First-principles data

Formula; Space group; Functional; Conduction-band effective mass [m_0]
Na2AlH5; P4/mmm; AM05; 0.43
orthorhombic Nb1 O8 Sc2 V1; Amm2, orthorhombic; PBEsol; 1.35